First-principles data

Within GFN1-xTB (tight binding), In3BP3As (Amm2) (remark: without LO-TO splitting) is found to have a maximum zone-center phonon frequency (no LO-TO splitting) of 515 cm-1.
Within rVV10, C7H8Se (P2_1) (under 1 GPa pressure) (remark: without LO-TO splitting) is found to have a maximum zone-center phonon frequency (no LO-TO splitting) of 3135 cm-1.
TiGe (Cmmm) was studied in HSE06 (remark: without LO-TO splitting), where its maximum zone-center phonon frequency (no LO-TO splitting) equals 298 cm-1.
Within PBEsol, WSi8 (I4/mmm) (remark: without LO-TO splitting) is found to have a maximum zone-center phonon frequency (no LO-TO splitting) of 347 cm-1.
Within PBEsol, AlH3 (R-3c) (at 15 GPa) (remark: without LO-TO splitting) is found to have a maximum zone-center phonon frequency (no LO-TO splitting) of 2034 cm-1.
Within MACE-MPA-0 (machine-learned potential), Ta5Sc (C2/m) (remark: without LO-TO splitting) is found to have a maximum zone-center phonon frequency (no LO-TO splitting) of 139 cm-1.
Within PBEsol, Pd4W (I4/m) (remark: without LO-TO splitting) is found to have a maximum zone-center phonon frequency (no LO-TO splitting) of 226 cm-1.
Pb3SSe2 (P-3m1) (-0.75% (0001) biaxial strain) was studied in PBEsol (remark: without LO-TO splitting), where its maximum zone-center phonon frequency (no LO-TO splitting) equals 203 cm-1.
Within SevenNet-l3i5 (machine-learned potential), Zr3Zn2O8 (C2/m) (remark: without LO-TO splitting) is found to have a maximum zone-center phonon frequency (no LO-TO splitting) of 635 cm-1.
AlZr2O (P6_3/mmc) was studied in HISS (remark: without LO-TO splitting), where its maximum zone-center phonon frequency (no LO-TO splitting) equals 481 cm-1.
In2Au2Pd3 (C2/m) was studied in PET-OMat-S (machine-learned potential) (remark: without LO-TO splitting), where its maximum zone-center phonon frequency (no LO-TO splitting) equals 163 cm-1.
GaBPAs (R3m) (+2.4% biaxial strain in (0001), no Poisson relaxation) was studied in r2SCAN (remark: without LO-TO splitting), where its maximum zone-center phonon frequency (no LO-TO splitting) equals 702 cm-1.
Within MACE-MPA-0 (machine-learned potential), FeSrSb2O6 (R3) (remark: without LO-TO splitting) is found to have a maximum zone-center phonon frequency (no LO-TO splitting) of 681 cm-1.
SrPbPBr (R3m) was studied in N12 (remark: without LO-TO splitting), where its maximum zone-center phonon frequency (no LO-TO splitting) equals 259 cm-1.
PtV3N (Pm-3m) was studied in HSE06 (remark: without LO-TO splitting), where its maximum zone-center phonon frequency (no LO-TO splitting) equals 740 cm-1.
MnPd5 (Cmmm) was studied in PET-OMat-S (machine-learned potential) (remark: without LO-TO splitting), where its maximum zone-center phonon frequency (no LO-TO splitting) equals 205 cm-1.
AuVZr2 (P4/mmm) was studied in MACE-MPA-0 (machine-learned potential) (remark: without LO-TO splitting), where its maximum zone-center phonon frequency (no LO-TO splitting) equals 163 cm-1.
Within PET-OMat-S (machine-learned potential), NiAu5 (C2/m) (remark: without LO-TO splitting) is found to have a maximum zone-center phonon frequency (no LO-TO splitting) of 191 cm-1.
Bi2Na (Fd-3m) was studied in MACE-MPA-0 (machine-learned potential) (remark: without LO-TO splitting), where its maximum zone-center phonon frequency (no LO-TO splitting) equals 81 cm-1.
In4Al3P5Bi2 (R3m) was studied in PET-MAD-S 1.6 (machine-learned potential) (remark: without LO-TO splitting), where its maximum zone-center phonon frequency (no LO-TO splitting) equals 322 cm-1.
Within PET-OMat-S (machine-learned potential), NbTa4CrC6 (P2/m) (remark: without LO-TO splitting) is found to have a maximum zone-center phonon frequency (no LO-TO splitting) of 663 cm-1.
Within EAM (force field), Ta7W (R-3m) (remark: without LO-TO splitting) is found to have a maximum zone-center phonon frequency (no LO-TO splitting) of 153 cm-1.
Within MACE-MPA-0+D3(BJ) (machine-learned potential), NbOBrI2 (C2/m) (remark: without LO-TO splitting) is found to have a maximum zone-center phonon frequency (no LO-TO splitting) of 337 cm-1.
C2H6Zn (P2_1/c) (under 6 GPa pressure) was studied in rVV10 (remark: without LO-TO splitting), where its maximum zone-center phonon frequency (no LO-TO splitting) equals 3099 cm-1.